Task: estimate the r2SCAN+rVV10, for the best-conducting or the mean polarisation result for Mg3Al6Pb2C5 (magnesium aluminum lead carbide) (space group #164) (wavelength: 633, thickness: 10).
Answer: ħω_p of the lowest plasmon (most conductive polarisation or polarisation average) 1.78 eV and interband onset energy (interband ε₂ = 1, best-conducting or average polarisation) 0.55 eV

Task: estimate the r2SCAN, for the best-conducting or the mean polarisation result for KPtB (potassium platinum boride) (space group #187).
Answer: ħω_p of the lowest plasmon (most conductive polarisation or polarisation average) 2.01 eV

Task: estimate the r2SCAN, for the best-conducting or the mean polarisation result for the Sr-Mg-Ir compound SrMg2Ir2 (space group #139) (wavelength: 633, thickness: 10) (remark: above a zero of ε1 at 0.23 eV that is too damped to count).
Answer: ħω_p of the lowest plasmon (most conductive polarisation or polarisation average) 9.49 eV

Task: estimate the r2SCAN, for the best-conducting or the mean polarisation result for HfRe (space group Fd-3m).
Answer: ħω_p of the lowest plasmon (most conductive polarisation or polarisation average) 14.95 eV

Task: estimate the r2SCAN, for the best-conducting or the mean polarisation result for InThSe (indium thorium selenide) (space group #129) (wavelength: 633, thickness: 10).
Answer: ħω_p of the lowest plasmon (most conductive polarisation or polarisation average) 13.61 eV

Task: estimate the PBEsol, for the best-conducting or the mean polarisation result for AgCu2S2 (silver copper sulfide) (space group #113) (wavelength: 633, thickness: 200) (remark: above a zero of ε1 at 0.40 eV that is too damped to count).
Answer: ħω_p of the lowest plasmon (most conductive polarisation or polarisation average) 17.21 eV

Task: estimate the r2SCAN, for the best-conducting or the mean polarisation result for Y2AsS (space group #166).
Answer: ħω_p of the lowest plasmon (most conductive polarisation or polarisation average) 1.75 eV

Q: What does r2SCAN+rVV10, for the best-conducting or the mean polarisation give for Sr2C7P (space group #2) (wavelength: 633, thickness: 10)?
A: The ħω_p of the lowest plasmon (most conductive polarisation or polarisation average) is 1.74 eV.